According to derived from diffusion Monte Carlo on cohesion (with LDA's fixed nodes) and from the RPA on formation and cohesion (on r2SCAN's orbitals), CaSb4Te7 in P-3m1 has a shortfall of the RPA's cohesive energy of 0.15 eV per atom.
According to PBEsol+DMFT at 600 K with a fixed double counting, Al3IrTi2 in P6_3/mmc has a magnetic ions' share of the states at the poorer edge of the gap by DMFT, taken as 0 if there is no gap or a wide band sets it of 0.00 %.
According to r²SCAN, a (331) slab of half-Heusler CdLiSb has a surface energy of 0.43 J/m2.
According to r²SCAN, CuCo2Gd2 in Immm has a formation energy of -0.08 eV/atom.
According to r²SCAN, a (001) slab of Zn6Ni6Y in Immm (treated as non-magnetic) has a surface energy of 1.63 J/m2.
At the HSE06 level, VTi2O5 in C2/c shows a calculated least direct gap of 0.98 eV.
According to derived from diffusion Monte Carlo on cohesion (with LDA's fixed nodes) and from the RPA on formation and cohesion (on r2SCAN's orbitals), Al2CS in I-42d has a shortfall of the RPA's cohesive energy of 0.26 eV per atom.
According to r2SCAN+rVV10, SrBrCl in Pnma has a volume of 29.2 Å³/atom.